First-principles data

A Zn atom (bonded to 4 O; 2.49 Å from the defect) (the lower in coupling of 2 such) at interstitial H (charge +1; as a hydroxyl; nearest metals Zn at 2.4 Å, Zn at 2.5 Å, Zn at 2.5 Å, Ga at 3.0 Å and Zn at 3.0 Å) in amorphous ternary oxide containing gallium and zinc in a mole ratio of 1 to 1 was studied in HSE06 on r²SCAN geometries (remark: such values missed their lab check; a learned potential made the glass), where its ⁶⁷Zn quadrupolar coupling constant C_Q equals -19.1 MHz. A Zn atom (bonded to 4 O; 2.78 Å from the defect) at an O vacancy (charge +2; the missing O was bonded to 1 In and 2 Zn; nearest metals In at 2.2 Å, Zn at 2.7 Å, Zn at 2.8 Å, Zn at 2.8 Å and Zn at 3.0 Å) in amorphous multicomponent oxide with In, Ga and Zn cations in a mole ratio of 5:1:6 was studied in LAK on r²SCAN geometries (remark: such values missed their lab check; a learned potential made the glass; includes a lasting rearrangement of the glass), where its ⁶⁷Zn quadrupolar coupling constant C_Q equals -43.0 MHz. A Zn atom (bonded to 4 O; 2.60 Å from the defect) at interstitial H (charge -1; as a hydroxyl; nearest metals Zn at 2.4 Å, Ga at 2.6 Å, Zn at 2.6 Å, Ga at 2.6 Å and Zn at 3.0 Å) in amorphous Ga-Zn oxide (Ga:Zn = 1:2) was studied in DFT-r2SCAN (remark: such values missed their lab check; a learned potential made the glass; metals trap two of the electrons, and in HSE06 such forms are almost never as stable as charge +1; the sign means little, as η is near 1), where its ⁶⁷Zn quadrupolar coupling constant C_Q equals 10.1 MHz and its EFG asymmetry parameter η equals 0.98. A Zn atom (bonded to 4 O at 1.89 to 2.03 Å) in amorphous multicomponent oxide with In, Ga and Zn cations in a mole ratio of 2:1:3 (defect-free quenched configuration #6) was studied in LAK on r²SCAN geometries (remark: such values missed their lab check; a learned potential made the glass), where its ⁶⁷Zn quadrupolar coupling constant C_Q equals 27.1 MHz. A Zn atom (bonded to 4 O; 2.39 Å from the defect) at interstitial H (charge +1; as a hydroxyl; nearest metals Zn at 2.4 Å, Zn at 2.5 Å, Zn at 2.6 Å, Zn at 2.6 Å and Ga at 2.8 Å) in amorphous ternary oxide containing gallium and zinc in a mole ratio of 1 to 5 was studied in HSE06 on r²SCAN geometries (remark: such values missed their lab check; a learned potential made the glass; the sign means little, as η is near 1), where its ⁶⁷Zn quadrupolar coupling constant C_Q equals -15.5 MHz. A Zn atom (bonded to 5 O; to 4 O without the defect; 3.86 Å from the defect) at an O vacancy (charge 0; the missing O was bonded to 2 In and 2 Zn; nearest metals Zn at 1.5 Å, Zn at 1.6 Å, In at 2.3 Å, In at 2.6 Å and Zn at 2.9 Å) in amorphous ternary oxide containing indium and zinc in a mole ratio of 1 to 2 was studied in LAK on r²SCAN geometries (remark: such values missed their lab check; a learned potential made the glass), where its ⁶⁷Zn quadrupolar coupling constant C_Q equals -12.6 MHz. A Zn atom (bonded to 5 O; 2.79 Å from the defect) at an O vacancy (charge +2; the missing O was bonded to 1 In, 1 Ga and 2 Zn; nearest metals Ga at 2.1 Å, Zn at 2.4 Å, In at 2.6 Å, Zn at 2.8 Å and In at 3.1 Å) in amorphous multicomponent oxide with In, Ga and Zn cations in a mole ratio of 2:1:2 was studied in DFT-r2SCAN (remark: such values missed their lab check; a learned potential made the glass; includes a lasting rearrangement of the glass), where its ⁶⁷Zn quadrupolar coupling constant C_Q equals 25.9 MHz and its EFG asymmetry parameter η equals 0.27. Within LAK on r²SCAN geometries, a Zn atom (bonded to 4 O at 1.88 to 2.00 Å) in amorphous multicomponent oxide with In, Ga and Zn cations in a mole ratio of 1:1:4 (defect-free quenched configuration #6) (remark: such values missed their lab check; a learned potential made the glass) is found to have a ⁶⁷Zn quadrupolar coupling constant C_Q of -17.5 MHz. A Zn atom (bonded to 4 O; 2.54 Å from the defect) at an O vacancy holding two H (charge +2; as one H on metal and a hydroxyl; the missing O was bonded to 4 Zn; nearest metals Zn at 1.7 Å, Zn at 2.0 Å, Zn at 2.2 Å, Zn at 2.6 Å and In at 3.1 Å) in amorphous ternary oxide containing indium and zinc in a mole ratio of 1 to 5 was studied in LAK on r²SCAN geometries (remark: such values missed their lab check; a learned potential made the glass; includes a lasting rearrangement of the glass; the sign means little, as η is near 1), where its ⁶⁷Zn quadrupolar coupling constant C_Q equals -24.1 MHz. Within LAK on r²SCAN geometries, a Zn atom (bonded to 4 O; 3.09 Å from the defect) at an O vacancy (charge 0; the missing O was bonded to 3 In; nearest metals In at 1.9 Å, In at 2.0 Å, In at 2.5 Å, Zn at 3.0 Å and Zn at 3.1 Å) in amorphous ternary oxide containing indium and zinc in a mole ratio of 2 to 1 (remark: such values missed their lab check; a learned potential made the glass) is found to have a ⁶⁷Zn quadrupolar coupling constant C_Q of 27.0 MHz. Within HSE06 on r²SCAN geometries, a Zn atom (bonded to 4 O; 3.79 Å from the defect) (the lower in coupling of 2 such) at an O vacancy with one H 3.4 Å away (charge -1; as H on metal; the missing O was bonded to 4 Zn; the metals nearest to the vacant site are In at 1.8 Å, Zn at 1.9 Å, Zn at 1.9 Å, Zn at 2.7 Å and Zn at 3.1 Å) in amorphous ternary oxide containing indium and zinc in a mole ratio of 1 to 3 (remark: such values missed their lab check; a learned potential made the glass; it may ionize in a larger cell; metals trap two of the electrons, and in HSE06 such forms are almost never as stable as charge +1; the sign means little, as η is near 1) is found to have a ⁶⁷Zn quadrupolar coupling constant C_Q of -23.3 MHz. Within DFT-r2SCAN, a Zn atom (neighbours O at 1.91, 1.93, 1.99 and 2.05 Å; nearest metal Zn at 2.97 Å; 2.57 Å from the defect) at interstitial H (charge +1; as a hydroxyl; nearest metals Ga at 2.4 Å, Ga at 2.6 Å, Zn at 2.6 Å, Ga at 2.6 Å and Zn at 3.2 Å) in amorphous Ga-Zn oxide (Ga:Zn = 2:1) (remark: such values missed their lab check; a learned potential made the glass) is found to have a ⁶⁷Zn quadrupolar coupling constant C_Q of 10.8 MHz and an EFG asymmetry parameter η of 0.21. Within LAK on r²SCAN geometries, a Zn atom (bonded to 3 O at 1.88 to 1.92 Å) in amorphous ternary oxide containing gallium and zinc in a mole ratio of 5 to 1 (defect-free quenched configuration #4) (remark: such values missed their lab check; a learned potential made the glass) is found to have a ⁶⁷Zn quadrupolar coupling constant C_Q of 50.3 MHz. Within DFT-r2SCAN, a Zn atom (bonded to 4 O; 2.53 Å from the defect) at interstitial H (charge -1; as a hydroxyl; nearest metals Zn at 2.3 Å, Zn at 2.5 Å, In at 2.8 Å, Zn at 3.3 Å and In at 3.3 Å) in amorphous ternary oxide containing indium and zinc in a mole ratio of 1 to 1 (remark: such values missed their lab check; a learned potential made the glass; it may ionize in a larger cell; metals trap two of the electrons, and in HSE06 such forms are almost never as stable as charge +1) is found to have a ⁶⁷Zn quadrupolar coupling constant C_Q of 20.1 MHz and an EFG asymmetry parameter η of 0.40. Within LAK on r²SCAN geometries, a Zn atom (bonded to 5 O; 3.75 Å from the defect) at an O vacancy with one H 2.3 Å away (charge -1; as H on metal; the missing O was bonded to 3 In and 1 Ga; the metals nearest to the vacant site are In at 1.9 Å, In at 1.9 Å, Ga at 2.1 Å, In at 2.6 Å and Ga at 3.6 Å) in amorphous InGaZnO4 (a-InGaZnO4) (remark: such values missed their lab check; a learned potential made the glass; it may ionize in a larger cell; metals trap two of the electrons, and in HSE06 such forms are almost never as stable as charge +1) is found to have a ⁶⁷Zn quadrupolar coupling constant C_Q of -17.0 MHz.